First-principles data

Q: What does PET-OMat-S (machine-learned potential) give for rock-salt zirconium nitride (+1.5% (111) biaxial strain)?
A: The strain energy is 6.344 meV atom⁻¹ and the mean biaxial stress (tension positive) is 5.636 GPa.

Q: What does PET-OMat-S (machine-learned potential) give for V2Au [#12] (uniaxial strain ε = -2.4% along [001])?
A: The strain energy is 2.250 meV atom⁻¹ and the σ (uniaxial, tension positive) is -2.080 GPa.